* Pb₂AlNbO₆ [Fm3̄m]: evGW@r2SCAN computed band gap 3.21 eV
* Li2GeSe2Te [Imm2], +3% biaxial strain in the (001) plane: HISS+SOC computed band gap 1.76 eV
* Ag₆BiSb [Pmm2]: DFT-PBEsol volume 19.2 Å³ per atom
* KRhS₂ [P3̄m1]: PET-OMat-S (machine-learned potential) (remark: without LO-TO splitting) highest zone-center phonon frequency 317 cm⁻¹
* Ba2Rh2Zn [Immm]: PET-OMat-S (machine-learned potential) shear modulus (Hill average) 17.94 GPa, Young's modulus (Hill average) 46.82 GPa, Poisson's ratio (Hill average) 0.305, longitudinal speed of sound in a polycrystal 3.016 km/s, transverse speed of sound in a polycrystal 1.598 km/s, elastic Debye temperature 179.9 K
* D022 NbPd₃ [I4/mmm], +1.8% shear strain between [110] and [001]: DFT-PBEsol (remark: without LO-TO splitting) highest zone-center phonon frequency 211 cm⁻¹
* ordered Na₀.₅Li₀.₅ScTe₂ [I4̄]: r2SCAN+D3(BJ) (remark: doubtful) hole mass (harmonic mean over directions) 2.696 m_e
* ordered InAsS₀.₅Te₂.₅ [R3m]: DFT (LDA) (remark: doubtful: the gap is so narrow that the bands may be crossed or inverted) computed band gap 0.04 eV
* Hf₂SnSb₃ [P4̄m2], +1.5% biaxial strain in the (100) plane: DFT-PBEsol lowest optical phonon at the zone centre (negative if imaginary) 58.11 cm⁻¹
* SrBeSbH [P3m1]: DFT-r2SCAN mean electron effective mass 0.48 electron masses
* Pd₅PtAg₂ [P2/m]: DFT-PBEsol lowest optical phonon at the zone centre (negative if imaginary) 61.88 cm⁻¹
* BaCa2I5Br [Cm]: DFT-r2SCAN (remark: doubtful) hole mass (harmonic mean over directions) 1.525 m_e
* ordered InP₀.₂Sb₀.₈ [R3m]: DFT-PBEsol density of states within about 0.2 eV of the Fermi level 0.047 states/eV per atom, shear modulus (Hill average) 21.34 GPa, Young's modulus (Hill average) 55.42 GPa, elastic constant C11 77.36 GPa, elastic constant C12 31.96 GPa, elastic constant C13 26.97 GPa
* SrLaPd₂Sb₂ [P3̄m1]: DFT-r2SCAN formation energy -1.16 eV per atom
* MgPb2SnS4 [P2/m], +2.4% uniaxial strain along [100]: PET-OMat-S (machine-learned potential) lowest optical phonon at the zone centre (negative if imaginary) 12.61 cm⁻¹
* zinc-blende CoN, -4.5% uniaxial strain along [110], other dimensions held: DFT-r2SCAN density of states within about 0.2 eV of the Fermi level 0.674 states/eV per atom, mean Fermi velocity 5.110 10⁵ m/s, energy relative to the unstrained cell 22.16 meV/atom, uniaxial stress, positive in tension -17.56 GPa
* Ba₂LuPO₆ [Fm3̄m]: DFT-HSE06 computed band gap 6.35 eV
* CsRb2TlCl4 [I4/mmm]: TASK hole mass (harmonic mean over directions) 0.900 m_e
* FeCo₅Ge₂ [I4/mmm]: DFT-PBEsol Poisson's ratio (Hill average) 0.354, longitudinal speed of sound in a polycrystal 5.730 km/s, transverse speed of sound in a polycrystal 2.726 km/s, elastic Debye temperature 410.5 K
* zinc-blende BeO: DFT-PBEsol (remark: without LO-TO splitting) highest zone-center phonon frequency 719 cm⁻¹ [observed: BeO (bromellite, P63mc): highest zone-centre phonon 1097 cm⁻¹ (Raman)]
* LiAg₂SbS₄ [I4̄], -1% uniaxial strain along [110]: DFT-HSE06 computed smallest direct gap 1.989 eV, energy relative to the unstrained cell 0.347 meV/atom, uniaxial stress, positive in tension -0.462 GPa
* ordered InP₀.₂As₀.₄Sb₀.₄ [C2/m]: PET-MAD-S 1.6 (machine-learned potential) volume 24.6 Å³ per atom
* AuSbSn [F4̄3m]: DFT-r2SCAN Poisson's ratio (Hill average) 0.453, longitudinal speed of sound in a polycrystal 3.007 km/s, transverse speed of sound in a polycrystal 0.879 km/s, elastic Debye temperature 100.6 K
* VNb2W3 [P4/mmm]: PET-MAD-S 1.6 (machine-learned potential) (remark: without LO-TO splitting) highest zone-center phonon frequency 280 cm⁻¹